We ran DFT (r2SCAN) on RbPdCrF6 (Imma) and found that its theoretical density is 4.20 g/cc and its cohesion energy is 4.08 eV atom⁻¹. When Li3Fe5O8 (P1) is calculated with DFT (r2SCAN), the largest atom-resolved magnetic moment is 3.55 Bohr magnetons, the saturation magnetic polarisation J_s is 0.20 T and the E(lowest non-FM order) − E(FM) is -194 meV per magnetic atom. We ran r2SCAN+rVV10 on TcO(SeO3) (P2_1/m) and found that its V/N is 12.2 Å3/atom. We ran DFT (r2SCAN) on LuAgH2 (P4mm) and found that its V/N is 13.0 Å3/atom. When CsCuHfSe3 (Cmcm) is calculated with r2SCAN+rVV10, the reaction energy for release of solid selenium is 1.39 eV per Se atom and the first-step mass loss due to Se release is 3.9 %. We ran DFT (r2SCAN) on CeNiSi (I4_1md) and found that its ΔH_f is -0.74 eV atom⁻¹. We ran DFT (r2SCAN) on ScFeCo5P4 (Amm2) and found that its largest atom-resolved magnetic moment is 1.00 Bohr magnetons, its saturation magnetic polarisation J_s is 0.28 T, its absolute spin polarisation at the Fermi level is 4 % and its E(lowest non-FM order) − E(FM) is 63 meV per magnetic atom. When TlAgF6 (P4/mnc) is calculated with DFT (r2SCAN), the theoretical density is 6.49 g/cc, the energy relative to competing phases is 23 meV atom⁻¹ and the cohesion energy is 2.84 eV atom⁻¹. We ran DFT (r2SCAN) on Th2IrS (R-3m) and found that its theoretical density is 11.06 g/cc, its energy relative to competing phases is 20 meV atom⁻¹, its cohesion energy is 7.04 eV atom⁻¹ and its DOS at the Fermi level is 0.91 per eV per atom. When TlScS2 (P-3m1) is calculated with hybrid DFT (HSE06), the net magnetization is 0.00 μ_B/atom. When Li6ReO6 (P-1) is calculated with DFT (r2SCAN), the V/N is 9.3 Å3/atom. We ran DFT (r2SCAN) on Hf2IrCu (Fm-3m) and found that its V/N is 17.1 Å3/atom. When TiVCl2F4 (P1) is calculated with r2SCAN+U, the V/N is 15.8 Å3/atom. When CoRuF6 (R-3) is calculated with DFT (r2SCAN), the ΔH_f is -2.10 eV atom⁻¹. When SrYbAuAs (F-43m) is calculated with DFT-PBE, the V/N is 25.7 Å3/atom. We ran r2SCAN+U on RbCuFeF7 (P2_1) and found that its theoretical density is 4.04 g/cc and its energy relative to competing phases is -11 meV atom⁻¹.